First-principles data

ordered Ge3.5Si3.5C (Cm), neutral silicon self-interstitial, 32-atom supercell by HISS -> computed highest occupied to lowest unoccupied eigenvalue gap 0.148 eV
Sr2CoMoO6 (I4/m) by DFT-PBEsol (remark: doubtful: two programs disagree under PBEsol) -> spin polarisation near the Fermi level -69.67 %
S2Ta (R-3m), nickel incorporated on the tantalum sublattice, 1/8 substitution by HSE06+D3(BJ) -> D(E) averaged from about 0.4 eV below to about 0.4 eV above E_F 0.277 states/eV per atom, spin polarisation near the Fermi level 2.01 %, total spin magnetic moment of the cell 2.024 μB, largest on-site spin moment 1.474 μB
Au4Ca3Y (Im-3m), sodium incorporated on the calcium sublattice, 1/12 substitution by vdW-DF3-opt1 -> D(E) averaged from about 0.4 eV below to about 0.4 eV above E_F 0.620 states/eV per atom
MgO (Ibam), F substituting for O (site 1 of 3), 1 in 24 by DFT-r2SCAN -> substitution energy E_sub 1.55 eV
CaIn2Pd4Sn (R-3m), germanium incorporated on the tin sublattice, doped with 14.3% germanium by DFT-HSE06 -> D(E) averaged from about 0.4 eV below to about 0.4 eV above E_F 0.268 states/eV per atom
CoNi4Pd4 (I4/mmm) by LDA (VWN) -> D(E) averaged from about 0.4 eV below to about 0.4 eV above E_F 1.455 states/eV per atom, spin polarisation near the Fermi level -63.29 %, largest on-site spin moment 2.012 μB
Ba4Sr8Mg3In (I4mm) by DFT-HSE06 -> D(E) averaged from about 0.4 eV below to about 0.4 eV above E_F 0.908 states/eV per atom
BiLa3Se2 (P-3m1), (10-10)-oriented surface, 7.6 Å slab by DFT-PBEsol -> work function φ 3.03 eV
ordered Hf0.6Zr0.4N (Cm) by DFT-r2SCAN -> D(E) averaged from about 0.4 eV below to about 0.4 eV above E_F 0.314 states/eV per atom
Ir3Mn (I4/mmm), iron incorporated on the manganese sublattice, 1/8 substitution by DFT-PBEsol -> substitution energy E_sub 0.41 eV
CdCl6K4 (R-3c), neutral cadmium self-interstitial, 44-atom supercell by r2SCAN+rVV10 -> computed largest E_g near the Fermi energy 2.515 eV, computed highest occupied to lowest unoccupied eigenvalue gap 2.284 eV
As2Ba2BiPd4Sb (Cmcm) by DFT-r2SCAN -> computed band gap 0.00 eV
YInCu2Sn2S6 (C2) by optB88-vdW -> E_f -0.88 eV/atom
Zr6NbMoC8 (C2/m) by DFT (LDA) -> D(E) averaged from about 0.4 eV below to about 0.4 eV above E_F 0.268 states/eV per atom
ordered In0.875Al0.125P0.5As0.5 (Pm) by DFT-HSE06 -> computed largest E_g near the Fermi energy 1.036 eV, computed highest occupied to lowest unoccupied eigenvalue gap 1.036 eV
CuIn3La (I4mm), (1 0 0)-oriented surface, 9.0 Å slab by WC (remark: doubtful: it includes the strain energy of another functional's geometry) -> surface energy σ 1.06 J m⁻²
Mg2TiZr2 (I4/mmm), neutral zirconium self-interstitial, 65-atom supercell by DFT-HSE06 -> D(E) averaged from about 0.4 eV below to about 0.4 eV above E_F 0.543 states/eV per atom
gamma-Ti3O5 (C2/c), B substituting for O (site 1 of 3), 1 in 20 by r2SCAN+rVV10 (remark: doubtful: it includes the strain energy of another functional's geometry) -> substitution energy E_sub 6.64 eV
CsKS (P4/nmm) by DFT-r2SCAN -> computed largest E_g near the Fermi energy 2.887 eV, computed highest occupied to lowest unoccupied eigenvalue gap 2.887 eV
Sb2S3 (P21/m), sheet, 2 layers by HSE06+D3(BJ) -> computed E_g (direct) 1.567 eV, hole effective mass (harmonic mean over directions) 0.235 m₀ [expt.: bulk Sb2S3 (Pnma): smallest direct gap 1.72 eV (single crystal, direct, optical absorption)]
ClCuH3N (I213), neutral antisite nitrogen on the chlorine sublattice, 48-atom host supercell, chemical potentials taken from the elemental phases by DFT-r2SCAN -> formation energy 5.38 eV
Al8CoRu3Ta2Ti2 (Fmm2) by PET-OMat-S (machine-learned potential) -> isotropic shear modulus μ (Hill approximation) 62.78 GPa, E_Hill 160.7 GPa, highest Gamma-point phonon wavenumber of the calculated cell 344.4 cm⁻¹, mixing enthalpy with respect to P4mm TiTaCo2Al4 and P4mm TiTaRu2Al4 3.110 meV per atom, Poisson's ratio (Hill) 0.280, isotropic aggregate V_P 5.458 km/s
InMgNi2 (P63/mmc) by v2-sregTM -> D(E) averaged from about 0.2 eV below to about 0.2 eV above E_F 0.612 states/eV per atom